Task: estimate the PET-OMat-S (machine-learned potential) result for Hf2Ti2In (No. 47) (1 + 1 superlattice).
Answer: G_Hill 38.09 GPa, aggregate Young's modulus Y (VRH) 101.2 GPa, Voigt-Reuss-Hill Poisson ratio ν_VRH 0.328, longitudinal acoustic velocity (polycrystalline average) 4.000 km/s, polycrystalline shear wave velocity 2.024 km/s and Debye temperature (elastic) 247.7 K

Q: What does SevenNet-l3i5 (machine-learned potential) give for HgGeSb2 (No. 122)?
A: The G_Hill is 10.84 GPa, the aggregate Young's modulus Y (VRH) is 29.45 GPa, the elastic stiffness c11 is 46.25 GPa, the elastic stiffness c12 is 29.58 GPa, the elastic stiffness c13 is 29.10 GPa and the elastic stiffness c33 is 43.25 GPa.

Task: estimate the PET-MAD-S 1.6 (machine-learned potential) result for IrRhGe2 (No. 26) (1 + 1 superlattice).
Answer: G_Hill 71.12 GPa, aggregate Young's modulus Y (VRH) 184.4 GPa, maximum zone-centre vibrational frequency of the computational cell 261.5 cm^-1, Voigt-Reuss-Hill Poisson ratio ν_VRH 0.296, longitudinal acoustic velocity (polycrystalline average) 4.566 km/s and polycrystalline shear wave velocity 2.456 km/s

Task: estimate the PET-OMat-S (machine-learned potential) result for Cu4NiAg (Amm2).
Answer: G_Hill 46.34 GPa, aggregate Young's modulus Y (VRH) 125.3 GPa, maximum zone-centre vibrational frequency of the computational cell 236.3 cm^-1, Voigt-Reuss-Hill Poisson ratio ν_VRH 0.352, longitudinal acoustic velocity (polycrystalline average) 4.678 km/s and polycrystalline shear wave velocity 2.238 km/s

Task: estimate the PET-OMat-S (machine-learned potential) result for Ti2Pt (No. 139).
Answer: G_Hill 59.73 GPa, aggregate Young's modulus Y (VRH) 158.4 GPa, elastic stiffness c11 210.5 GPa, elastic stiffness c12 153.7 GPa, elastic stiffness c13 110.0 GPa and elastic stiffness c33 204.0 GPa

Q: What does PET-MAD-S 1.6 (machine-learned potential) give for TaNbWAl (No. 123) (2 + 2 superlattice)?
A: The G_Hill is 73.76 GPa, the aggregate Young's modulus Y (VRH) is 193.0 GPa, the elastic stiffness c11 is 249.0 GPa, the elastic stiffness c12 is 128.5 GPa, the elastic stiffness c13 is 127.5 GPa and the elastic stiffness c33 is 243.9 GPa.

Task: estimate the PET-OMAD-S (machine-learned potential) result for stannite Cu2CdGeS4.
Answer: G_Hill 26.92 GPa, aggregate Young's modulus Y (VRH) 72.33 GPa, elastic stiffness c11 101.9 GPa, elastic stiffness c12 69.90 GPa, elastic stiffness c13 65.22 GPa and elastic stiffness c33 90.49 GPa

Task: estimate the PET-OMat-S (machine-learned potential) result for Rh2Cu3Ni3 (No. 59) (2 + 2 superlattice).
Answer: G_Hill 67.49 GPa, aggregate Young's modulus Y (VRH) 180.0 GPa, Voigt-Reuss-Hill Poisson ratio ν_VRH 0.333, longitudinal acoustic velocity (polycrystalline average) 5.249 km/s, polycrystalline shear wave velocity 2.624 km/s and Debye temperature (elastic) 381.5 K